Calculated properties

| formula | system | method | remark | result |
|---|---|---|---|---|
| a-InGaZnO (In:Ga:Zn = 5:1:3) | Ga atom (bonded to 4 O; 2.98 Å from the defect) at interstitial H (charge +1; as a hydroxyl; nearest metals Zn at 2.4 Å, In at 2.7 Å, Ga at 2.8 Å, In at 2.8 Å and Zn at 3.0 Å) | r2SCAN meta-GGA | such values missed their lab check; a learned potential made the glass | gallium-71 quadrupolar coupling C_Q -13.0 MHz; asymmetry parameter η of the electric field gradient tensor 0.37 |
| the reaction Al(CH3CH(CH2)CH3)2(CH3O)* → Al(CH3CH(CH2)CH3)(CH3O)* + CH3CH(CH2)CH3* on Al-terminated Al3Ta(110) | - | rev-vdW-DF2 | this method missed its lab check; the path may not begin at the reactant's pose; the top lies below the separated reactants or products | transition-state energy referenced to the vapor-phase reactant -2.21 eV |
| unimolecular gas-phase decomposition of As(CF₃) to As + CF₃ | - | B2GP-PLYP-D3(BJ)//ωB97X-D3(BJ) | not checked against measurements | 0 K bond dissociation energy 2.26 eV |
| gaseous Zn(iBu)⁺ | singlet, cation of: isobutylzinc | ωB97X-D3(BJ) | - | center–ligand internuclear distance R(Zn–C) 2.008 angstrom |
| reaction Mo(C₆H₆)₂(g) + 4 Si₂Cl₆(g) → MoSi₂(s) + 2 C₆H₆(g) + 6 SiCl₄(g), per Mo(C₆H₆)₂ consumed | - | optB88-vdW//rev-vdW-DF2 | this method missed its lab check, putting depositions too far uphill | ΔE_elec of reaction -2.87 eV; Δ_rG at 200 °C, p_i = 1 bar for every gas -4.66 eV; Δ_rG at 300 °C, p_i = 1 bar for every gas -5.00 eV; Δ_rG at 400 °C, p_i = 1 bar for every gas -5.33 eV |
| a-InGaZnO₄ (cooling rate 3 K/ps) | In atom (bonded to 6 O; to 5 O without the defect; 3.53 Å from the defect) at an O vacancy holding one H (charge +1; as H on metal; the missing O was bonded to 2 In, 1 Ga and 1 Zn; nearest metals In at 2.1 Å, Zn at 2.2 Å, Ga at 2.2 Å, In at 2.8 Å and Ga at 3.3 Å) | LAK on r2SCAN geometries | such values missed their lab check, which had only other elements; a learned potential made the glass; includes a lasting rearrangement of the glass | ¹¹⁵In C_Q 349 MHz |
| gas-phase dissociative ionization e⁻ + HfCpCl → HfCp + Cl⁺ + 2 e⁻ | - | r2SCAN-D4//ωB97X-D3(BJ) | not checked against measurements; a ground state's spin is unsure | minimum energy thermochemically required for the reaction at 0 K 18.61 eV |
| reaction Ti(NH3)(Cp)* → Ti(Cp)* + NH3* on N/Ti-terminated TiN(100) | - | rev-vdW-DF2 | this method puts whole depositions too far uphill | reaction energy with each species adsorbed separately 0.24 eV |